Simulation summary

Compound & Space group & Case & expt. & Theory & Calculated band gap E$_{g}$ [eV] \\
\hline
InAs$_{2}$Al$_{2}$P$_{5}$ & C222$_{1}$ & - & - & r2SCAN & 0.56 \\
Ni$_{6}$NbGe$_{6}$ & P6/mmm & - & - & HSE06 & 0.00 \\
rhombohedral S & R-3 & at 1.5 GPa & S (Fddd) at ambient pressure: band gap = 2.5 eV & evGW0@r2SCAN & 3.74 \\
Al$_{9}$NiRu$_{2}$Cu$_{4}$ & P4mm & - & - & revTPSS & 0.00 \\
ordered AlI$_{0.5}$Br$_{0.5}$ & C2/m & - & - & evGW@r2SCAN & 1.66 \\
Cd$_{4}$KRbCs$_{2}$P$_{4}$ & C2/m & (010) biaxial strain, ε = -1% & - & PBEsol & 0.31 \\
Co$_{2}$Cr$_{2}$VNb$_{3}$ & Pmm2 & - & - & HSE12s & 0.00 \\
B2PN & Pm & - & - & HSE06 & 2.27 \\